- a-InGaZnO$_{4}$ at a low density of 5.53 g/cm³, O atom (bonded to 2 In and 2 Ga at 1.87 to 2.55 Å), sample 1, generated by quenching, no defect introduced: r²SCAN with semicore states (remark: such values missed their lab check; a learned potential made the glass; the sign means little, as η is near 1) C_Q(¹⁷O) -2.19 MHz
- amorphous InGaZnO_x (In/Ga/Zn molar ratio 1/1/2), O atom (bonded to 2 In, 1 Ga and 1 Zn; 2.79 Å from the defect) at an O vacancy (charge 0; the missing O was bonded to 1 In, 1 Ga and 2 Zn; nearest metals Zn at 1.6 Å, In at 1.9 Å, Zn at 2.3 Å, Ga at 2.5 Å and Zn at 3.2 Å): LAK on r²SCAN geometries (remark: such values missed their lab check; a learned potential made the glass; it may ionize in a larger cell; includes a lasting rearrangement of the glass) C_Q(¹⁷O) -4.07 MHz